Simulation summary

Crystal; Space group; Case; Theory; Remark; Result
alpha-quartz SiO2; P3221; Zr on Si's site next to interstitial K, charge 0, spin 1/2, about C1 symmetry, nucleus: Si with 4 O at 1.58 to 1.63 Å, 3.23 Å from the atom with the most spin; hybrid DFT (HSE06); "this charge is never the stable one; the isotropic part lacks core polarization"; "²⁹Si principal hyperfine coupling constant (smallest in magnitude) -4.16 MHz; ²⁹Si hyperfine parameter A_2 (principal values ordered by magnitude) -4.80 MHz; ²⁹Si HF tensor principal value A_ii (largest in magnitude) -6.24 MHz"
monoclinic hafnium oxide; P2₁/c, No. 14; Ni interstitial defect (Niᵢ), total spin moment of 0 μB in the +2 charge state and 1 μB in the +1 charge state; r2SCAN + one-dimensional multiphonon theory with HSE06 coupling; "the host also self-traps holes; such values missed their lab check badly, and real capture can be far faster"; hole capture cross section by direct multiphonon emission at 300 K for the defect in charge state +1 5.2e-20 cm²